First-principles data

initially bare diamond(100), with symmetric dimers (2×1), after adsorbing 15.8 Cl per nm², 1.01 nm² cell / r2SCAN+rVV10 (remark: a rebuilt layer, which a real surface needn't reach; r2SCAN+rVV10's magnetism here may be an artefact) / mean net Bader charge before modification, lifted surface C atoms bonded to 1 added Cl atoms 0.03 e / mean Bader charge after the modification, lifted surface C bonded to 1 Cl of the added atoms 0.12 e / ⟨d_C–C⟩ of intact back bonds prior to surface modification (lifted surface C bearing 1 added Cl) 1.507 Å / avg. d(C–C) of intact backbonds after modification (lifted surface C bound to 1 added Cl) 1.409 Å
amorphous Si2N2O with 1.7 NH2, 3.4 OH and 3.4 NH per nm², after adsorbing 5.1 HF per nm², 1.18 nm² cell / r2SCAN+rVV10 (remark: a rebuilt layer, which a real surface needn't reach; one patch of a glass that a learned potential made; the starting surface has a lower form) / mean net Bader charge before modification, lifted surface Si atoms bonded to 1 added F atoms 3.19 e / mean Bader charge after the modification, lifted surface Si bonded to 1 F of the added atoms 3.30 e / ⟨d(Si–N)⟩ before modification (unbroken back bonds, lifted surface Si bound to 1 added F) 1.766 Å / mean bond length after surface treatment for the retained back bonds to nitrogen of a lifted surface silicon atom binding 1 added F 1.720 Å
initially bare amorphous Al2O3, after adsorbing 14.4 HCl per nm², 1.11 nm² cell / r2SCAN+rVV10 (remark: a rebuilt layer, which a real surface needn't reach; one patch of a glass that a learned potential made) / mean net Bader charge before modification, lifted surface O atoms bonded to 1 added H atoms -1.71 e / mean Bader charge after the modification, lifted surface O bonded to 1 H of the added atoms -1.52 e / ⟨d(O–Al)⟩ before modification (unbroken back bonds, lifted surface O bound to 1 added H) 1.780 Å / mean bond length after surface treatment for the retained back bonds to aluminum of a lifted surface oxygen atom binding 1 added H 1.829 Å
(0001) surface of GaN with an F : top-Ga ratio of 3 : 4, loaded with 1.9 HF/nm², surface area of 1.05 nm² per cell / r2SCAN+rVV10 (remark: a rebuilt layer, which a real surface needn't reach; the polar slab has an unscreened field) / mean net Bader charge before modification, lifted surface N atoms bonded to 2 added H atoms -1.67 e / mean Bader charge after the modification, lifted surface N bonded to 2 H of the added atoms -1.33 e / ⟨d(N–Ga)⟩ before modification (unbroken back bonds, lifted surface N bound to 2 added H) 1.910 Å / mean bond length after surface treatment for the retained back bonds to gallium of a lifted surface nitrogen atom binding 2 added H 1.999 Å
initially clean Si(111)-(2×2) adatom–rest-atom surface after adsorption of 10.4 I atoms per nm², surface area of 1.53 nm² per cell / r2SCAN+rVV10 (remark: a rebuilt layer, which a real surface needn't reach) / pre-modification mean Bader charge of surface Si that becomes bonded to 1 added I 0.03 e / mean net atomic charge (Bader) after modification, surface Si with 1 added I neighbours 0.15 e / initial mean bond distance to back-bonded Si neighbours, intact bonds, for surface Si that takes up 1 added I 2.383 Å / final mean length of surviving Si–Si back bonds at surface Si coordinated by 1 added I 2.352 Å
(0001) surface of AlN with an F : top-Al ratio of 3 : 4, loaded with 4.0 HF/nm², surface area of 1.00 nm² per cell / r2SCAN+rVV10 (remark: a rebuilt layer, which a real surface needn't reach; the polar slab has an unscreened field) / mean net Bader charge before modification, lifted surface N atoms bonded to 3 added H atoms -2.46 e / mean Bader charge after the modification, lifted surface N bonded to 3 H of the added atoms -1.34 e / ⟨d(N–Al)⟩ before modification (unbroken back bonds, lifted surface N bound to 3 added H) 1.910 Å / mean bond length after surface treatment for the retained back bonds to aluminum of a lifted surface nitrogen atom binding 3 added H 1.955 Å
TiO<sub>2</sub>-terminated tetragonal SrTiO<sub>3</sub> (001), bare before modification, with 5.0 O/nm² substituted by 2 F each, surface area of 1.21 nm² per cell / r2SCAN+rVV10 (remark: a rebuilt layer, which a real surface needn't reach; the slab may be too thin) / mean net Bader charge before modification, lifted surface Sr atoms bonded to 8 added F atoms 1.62 e / mean Bader charge after the modification, lifted surface Sr bonded to 8 F of the added atoms 1.75 e
initially bare bixbyite Y2O3(111), after adsorbing 0.5 HBr per nm², 1.94 nm² cell / r2SCAN+rVV10 / pre-modification mean Bader charge of surface O that becomes bonded to 1 added H -1.44 e / mean net atomic charge (Bader) after modification, surface O with 1 added H neighbours -1.36 e / initial mean bond distance to back-bonded Y neighbours, intact bonds, for surface O that takes up 1 added H 2.198 Å / avg. O-Y back bond length, modified surface, intact bonds, surface O with 1 added H 2.400 Å
hydroxylated monoclinic ZrO2(001), with 7.5 bridging OH per nm², after replacing 7.5 OH per nm² by Br, 1.07 nm² cell / r2SCAN+rVV10 / pre-modification mean Bader charge of surface Zr that becomes bonded to 2 added Br 2.66 e / mean net atomic charge (Bader) after modification, surface Zr with 2 added Br neighbours 2.56 e / initial mean bond distance to back-bonded O neighbours, intact bonds, for surface Zr that takes up 2 added Br 2.161 Å / avg. Zr-O back bond length, modified surface, intact bonds, surface Zr with 2 added Br 2.097 Å
initially adsorbate-free monoclinic HfO<sub>2</sub>(001) (restructured, HBr uptake of 8.5 molecules nm⁻²), surface area of 1.05 nm² per cell / r2SCAN+rVV10 (remark: a rebuilt layer, which a real surface needn't reach) / mean net Bader charge before modification, lifted surface Hf atoms bonded to 3 added Br atoms 2.63 e / mean Bader charge after the modification, lifted surface Hf bonded to 3 Br of the added atoms 2.44 e
otherwise bare amorphous InGaZnO<sub>4</sub> slab carrying 6.0 adsorbed HBr per nm², surface area of 1.16 nm² per cell / r2SCAN+rVV10 (remark: a rebuilt layer, which a real surface needn't reach; one patch of a glass that a learned potential made) / mean net Bader charge before modification, lifted surface O atoms bonded to 2 added H atoms -1.22 e / mean Bader charge after the modification, lifted surface O bonded to 2 H of the added atoms -1.19 e